Computed values

Sc3GaO in Pm-3m | MACE-MPA-0 (machine-learned potential) | lowest optical phonon at the zone centre (negative if imaginary) 141.7 cm⁻¹
Li2TeIBr5 in Cm, uniaxially strained by +2% along [100] | rVV10 | lowest optical phonon at the zone centre (negative if imaginary) 55.32 cm⁻¹
cubic tin dioxide in Pa-3, shear strain of +0.75% between the [110] and [001] directions | HISS | lowest optical phonon at the zone centre (negative if imaginary) 125.6 cm⁻¹
Al2ZnGeN4 in I-4 | GGA-PBEsol | lowest optical phonon at the zone centre (negative if imaginary) 194.9 cm⁻¹